At the r2SCAN + spin-orbit coupling level, Ag2InLa (Fm-3m) (r²SCAN geometry) (remark: the lattice has imaginary phonons at 295 K in one or more functionals) shows a ballistic conductance per area (across the (001) plane) of 0.388 ×10¹⁵ S/m², a ballistic conductance per area (across the (110) plane) of 0.389 ×10¹⁵ S/m² and a ballistic conductance per area (across the (111) plane) of 0.404 ×10¹⁵ S/m².
At the LAK level, rutile-type IrO2 (r²SCAN geometry) shows a ballistic conductance per area (across the (001) plane) of 0.514 ×10¹⁵ S/m², a ballistic conductance per area (across the (100) plane) of 0.687 ×10¹⁵ S/m², a ballistic conductance per area (across the (110) plane) of 0.650 ×10¹⁵ S/m², a ballistic conductance per area (across the (101) plane) of 0.574 ×10¹⁵ S/m² and a ballistic conductance per area (across the (111) plane) of 0.605 ×10¹⁵ S/m².
At the r2SCAN level, Ag4Sc (I4/m) (r²SCAN geometry) shows a ballistic conductance per area (across the (001) plane) of 0.442 ×10¹⁵ S/m², a ballistic conductance per area (across the (100) plane) of 0.433 ×10¹⁵ S/m², a ballistic conductance per area (across the (110) plane) of 0.459 ×10¹⁵ S/m², a ballistic conductance per area (across the (101) plane) of 0.471 ×10¹⁵ S/m² and a ballistic conductance per area (across the (111) plane) of 0.485 ×10¹⁵ S/m².
At the HSE06 level, LuNi4Sn (F-43m) (r²SCAN geometry) shows a ballistic conductance per area (across the (001) plane) of 0.468 ×10¹⁵ S/m², a ballistic conductance per area (across the (110) plane) of 0.497 ×10¹⁵ S/m² and a ballistic conductance per area (across the (111) plane) of 0.505 ×10¹⁵ S/m².
At the HSE06 level, S6SnTa3 (P6_3/mcm) (r²SCAN geometry) shows a ballistic conductance per area (across the (0001) plane) of 0.0515 ×10¹⁵ S/m², a ballistic conductance per area (across the (10-10) plane) of 0.247 ×10¹⁵ S/m², a ballistic conductance per area (across the (11-20) plane) of 0.249 ×10¹⁵ S/m² and a ballistic conductance per area (across the (10-11) plane) of 0.234 ×10¹⁵ S/m².
At the HSE06 level, Ga2Mg5 (Ibam) (crystal structure from r2SCAN, cell edges c, a, b in order of increasing length) shows a ballistic conductance per area (across the (001) plane) of 0.452 ×10¹⁵ S/m², a ballistic conductance per area (across the (100) plane) of 0.441 ×10¹⁵ S/m², a ballistic conductance per area (across the (010) plane) of 0.485 ×10¹⁵ S/m², a ballistic conductance per area (across the (110) plane) of 0.465 ×10¹⁵ S/m², a ballistic conductance per area (across the (101) plane) of 0.460 ×10¹⁵ S/m² and a ballistic conductance per area (across the (011) plane) of 0.456 ×10¹⁵ S/m².
According to HSE06, Ir3Lu2Si5 (Ibam) (crystal structure from r2SCAN, cell edges c, a, b in order of increasing length) has a ballistic conductance per area (across the (111) plane) of 0.271 ×10¹⁵ S/m².
At the HSE06 level, CaPtAs (I41md) (r2SCAN structure) shows a ballistic conductance per area (across the (001) plane) of 0.162 ×10¹⁵ S/m², a ballistic conductance per area (across the (100) plane) of 0.331 ×10¹⁵ S/m², a ballistic conductance per area (across the (110) plane) of 0.375 ×10¹⁵ S/m², a ballistic conductance per area (across the (101) plane) of 0.331 ×10¹⁵ S/m² and a ballistic conductance per area (across the (111) plane) of 0.375 ×10¹⁵ S/m².
At the r2SCAN level, Al2Zr3 (P4_2/mnm) (r²SCAN geometry) shows a ballistic conductance per area (across the (001) plane) of 0.574 ×10¹⁵ S/m², a ballistic conductance per area (across the (100) plane) of 0.352 ×10¹⁵ S/m², a ballistic conductance per area (across the (110) plane) of 0.338 ×10¹⁵ S/m², a ballistic conductance per area (across the (101) plane) of 0.508 ×10¹⁵ S/m² and a ballistic conductance per area (across the (111) plane) of 0.467 ×10¹⁵ S/m².
At the HSE06 level, YMgTl (P-62m) (r2SCAN structure) shows a ballistic conductance per area (across the (0001) plane) of 0.0872 ×10¹⁵ S/m², a ballistic conductance per area (across the (10-10) plane) of 0.0444 ×10¹⁵ S/m², a ballistic conductance per area (across the (11-20) plane) of 0.0438 ×10¹⁵ S/m² and a ballistic conductance per area (across the (10-11) plane) of 0.0777 ×10¹⁵ S/m².
At the PBEsol level, AuLa (Cmcm) (at the r2SCAN equilibrium geometry, lattice constants ordered a < c < b) shows a ballistic conductance per area (across the (111) plane) of 0.475 ×10¹⁵ S/m².
According to HSE06, La3Pd4Si4 (Immm) (r2SCAN-optimized geometry with lattice parameters a < b < c) has a ballistic conductance per area (across the (001) plane) of 0.281 ×10¹⁵ S/m², a ballistic conductance per area (across the (100) plane) of 0.529 ×10¹⁵ S/m², a ballistic conductance per area (across the (010) plane) of 0.455 ×10¹⁵ S/m², a ballistic conductance per area (across the (110) plane) of 0.491 ×10¹⁵ S/m², a ballistic conductance per area (across the (101) plane) of 0.527 ×10¹⁵ S/m² and a ballistic conductance per area (across the (011) plane) of 0.453 ×10¹⁵ S/m².
According to LAK, LiNi2Si (Fm-3m) (remark: not checked against measurements) has a ballistic conductance per area (across the (001) plane) of 1.13 ×10¹⁵ S/m², a ballistic conductance per area (across the (110) plane) of 1.18 ×10¹⁵ S/m², a ballistic conductance per area (across the (111) plane) of 1.22 ×10¹⁵ S/m² and a ballistic conductance per area (mean over all planes) of 1.18 ×10¹⁵ S/m².
According to r2SCAN, MgCo6Ge6 (P6/mmm) (r2SCAN structure) has a ballistic conductance per area (across the (0001) plane) of 0.788 ×10¹⁵ S/m², a ballistic conductance per area (across the (10-10) plane) of 0.192 ×10¹⁵ S/m², a ballistic conductance per area (across the (11-20) plane) of 0.196 ×10¹⁵ S/m² and a ballistic conductance per area (across the (10-11) plane) of 0.440 ×10¹⁵ S/m².
At the HSE06 level, BaPt2Cd4 (P42/mnm) (r2SCAN structure) shows a ballistic conductance per area (across the (001) plane) of 0.481 ×10¹⁵ S/m², a ballistic conductance per area (across the (100) plane) of 0.358 ×10¹⁵ S/m², a ballistic conductance per area (across the (110) plane) of 0.369 ×10¹⁵ S/m², a ballistic conductance per area (across the (101) plane) of 0.486 ×10¹⁵ S/m² and a ballistic conductance per area (across the (111) plane) of 0.477 ×10¹⁵ S/m².
According to r2SCAN, Mg2Pb (Pnma) (relaxed using the r2SCAN functional, b the shortest axis and c the longest) has a ballistic conductance per area (across the (111) plane) of 0.273 ×10¹⁵ S/m².